Computed values

According to PBEsol on HSE06 geometries, Hf on La's site next to a vacancy of O in hexagonal La2O3 (P-3m1) (charge -2, spin 3/2, on the O site with 4 La at a mean 2.39 Å, about C3v symmetry, nucleus: La with 7 O at 2.36 to 2.80 Å, 3.69 Å from the atom with the most spin) (remark: hardly checked against measurements for such a metal; the ground state is unsure; the orbital term is left out, and may be large; the isotropic part lacks core polarization) has an A_iso(¹³⁹La) of 52.6 MHz and a lanthanum-139 axial hyperfine parameter b (with A∥ = a + 2b) of 6.27 MHz.